At the r2SCAN level, the complex formed by substitutional nitrogen and substitutional nitrogen (N_C–N_C) in cubic diamond (C) (D3d configuration in charge state +1) shows a mean distance from N to 3 C neighbours (for the other of the defect's two N) of 1.480 Å, a mean distance from N to 3 C neighbours (for one of the defect's two N) of 1.480 Å and a net spin moment of 1 μB. At the r2SCAN+rVV10 with HSE06 band edges level, interstitial Ni in rhombohedral Bi2Te3 in R-3m (remark: a lower state may be missing; a charge may not be stable; this method missed its lab check on levels) shows a zero phonon line (hole capture at charge 0) of 0.44 eV, a relaxation energy (hole capture at charge 0) of 0.26 eV, a mean phonon energy (hole capture at charge 0) of 9 meV, a lower bound on the Huang Rhys factor (hole capture at charge 0) of 28.8 and a classical barrier to nonradiative capture (hole capture at charge 0) of 0.03 eV. According to PBEsol ΔSCF on r2SCAN geometries, a C atom (bonded to 6 Ti at 2.02 to 2.15 Å; 3.0 Å from the defect's centre; 2.1 Å into the electrode from the electrode's other outer plane) at interstitial F (4.1 Å into the electrode from the electrode's outer plane) in a stack of monoclinic HfO2(001) sandwiched between Ti3AlC(001) electrodes (remark: atoms' shifts narrowly missed their lab check; one small model of the interface; the stack's own moments are left out) has a core-level C 1s binding-energy shift (relative to the same atom without the defect) of 0.07 eV, an initial-state part of the C 1s shift (relative to the same atom without the defect) of 0.07 eV and a final-state (screening) part of the C 1s shift (relative to the same atom without the defect) of 0.00 eV. At the r2SCAN level, an O atom (bonded to 1 Ga and 2 Zn; 3.08 Å from the defect) at an O vacancy with one H 2.9 Å away (charge -1; as H on metal; the missing O was bonded to 3 In; the metals nearest to the vacant site are In at 1.9 Å, In at 1.9 Å, In at 2.0 Å, Zn at 2.9 Å and Ga at 3.5 Å) in amorphous InGaZnO4 (cooled at 3 K/ps) (remark: not checked against measurements; a learned potential made the glass; metals trap two of the electrons, and in HSE06 such forms are almost never as stable as charge +1; includes a lasting rearrangement of the glass; without the cell's charged background, about 0.2 eV higher per unit of positive charge; with the core hole its sign may differ) shows an initial-state O 1s binding-energy shift (relative to its element's mean in the defect-free film) of -0.20 eV and an initial-state O 1s binding-energy shift (relative to the same atom without the defect) of 0.10 eV. According to harmonic transition-state theory on RPBE//rev-vdW-DF2, the reaction Cu(hfac)(vtms)* → Cu(hfac)* + vtms* on Al-terminated θ-CuAl2(001) precovered with 21.9 Cu per nm² (1.83 nm² cell, hfac: hexafluoroacetylacetonate, vtms: vinyltrimethylsilane, SiC5H12) (remark: the surface itself rearranges; counts from the reactant's rearranged layer; the layer is metastable; may be too fast, as any rise to the separated fragments isn't counted) has a log10 of the reaction probability per collision from the gas (300 °C) of -11.7. According to rev-vdW-DF2, the band of the Si-O stretch of O bonded to Hf and Si (mixed with the Hf-O stretch of O bonded to Hf and Si; one mode per cell) at the reacting site before the step O-HfI3* + NH3 → O-HfI2(NH2)* + HI (earlier: HfI4 binds at O-H and loses I as HI) on (101)-oriented alpha-cristobalite SiO2 with 4.9 Q3 Si-OH surface sites per nm² (cell covering 1.6 square nanometres) has a mean length of the stretching bonds of 1.633 Å. According to r2SCAN with semicore states, a Zn atom (bonded to 4 O at 1.90 to 2.26 Å) in a-GaZnO (Ga:Zn = 2:1) (quenched sample no. 4, free of defects) (remark: such values missed their lab check; a learned potential made the glass) has a quadrupole coupling C_Q of ⁶⁷Zn of 24.4 MHz. At the PBEsol on r2SCAN geometries level, beryllium interstitial in hydrogenated silicon nitride glass (SiN:H), 20 at.% hydrogen (charge state 0, averaged over the lowest-energy site in each cell) (remark: not checked against measurements; the glass is a bond-switching model; the glass settled further in some cells; the guest binds to a flaw of the glass in some cells; this method may prefer other sites) shows a solution energy (against bulk Be) of -1.25 eV and a solution energy (against a free Be atom) of -5.24 eV. At the r2SCAN level, an O atom (bonded to 4 In; 3.55 Å from the defect) at an O vacancy (charge +2; the missing O was bonded to 3 In and 1 Ga; nearest metals In at 2.0 Å, In at 2.0 Å, Ga at 2.2 Å, In at 2.6 Å and Ga at 3.7 Å) in a-InGaO (In:Ga = 3:1) (remark: not checked against measurements; a learned potential made the glass; without the cell's charged background, about 0.2 eV higher per unit of positive charge; with the core hole its sign may differ) shows an initial-state O 1s binding-energy shift (relative to its element's mean in the defect-free film) of 0.29 eV and an initial-state O 1s binding-energy shift (relative to the same atom without the defect) of 0.16 eV. At the r2SCAN level, a Zn atom (with a share of the trapped electrons; neighbours O at 1.94, 2.05 and 2.31 Å; nearest metal Ga at 2.49 Å; 3.03 Å from the defect) at interstitial H (charge -1; as a hydroxyl; nearest metals Ga at 2.4 Å, Ga at 2.5 Å, Ga at 2.5 Å, Ga at 2.6 Å and Zn at 2.6 Å) in a-GaZnO (Ga:Zn = 5:1) (remark: not checked against measurements; a learned potential made the glass; metals trap two of the electrons; includes a lasting rearrangement of the glass; without the cell's charged background, about 0.2 eV higher per unit of positive charge; with the core hole its sign may differ) shows an initial-state Zn 1s binding-energy shift (relative to its element's mean in the defect-free film) of 0.56 eV and an initial-state Zn 1s binding-energy shift (relative to the same atom without the defect) of 0.65 eV. According to RPBE//rev-vdW-DF2, the H-transfer step from adsorbed CH2CH(CH)O to the Ir(100) surface, CH2CH(CH)O* → CHCH(CH)O* + H* has an activation barrier from the adsorbed reactant of 0.64 eV. At the r2SCAN+rVV10 level, a shorted capacitor of wurtzite Al0.67Sc0.33N (0001) on Al(111) and under Ru(0001) (8 cation planes thick, ordered alloy with zigzag chains of the rarer cation, fcc Al and hcp Ru strained to fit the film, abrupt single-domain model, polarized toward the top interface, planes counted from the interface that the polarization points away from) (remark: not checked against measurements; an electrode reconstructed) shows an out-of-plane polar cation-anion offset in cation plane 7 of 0.52 Å and an out-of-plane polar cation-anion offset in cation plane 8 of 0.57 Å.